First-principles data

According to PBEsol, the magnesium silver chloride MgAg<sub>6</sub>Cl<sub>8</sub> in Fm-3m, #225 ((110)-plane biaxial strain: -0.8%) has a ρ<sub>calc</sub> of 4.983 g/cm3, a mean NN distance of 2.609 Å, a minimum distance from Cl to its nearest neighbors of 2.515 Å, a longest Cl–X distance (X = first-shell neighbor) of 2.743 Å and an out-of-plane strain ε<sub>⊥</sub> for the (110) orientation of 1.154 %.
According to rev-vdW-DF2, GeSiC<sub>2</sub> in Amm2, #38 has a cell volume per atom of 14.6 A^3/atom.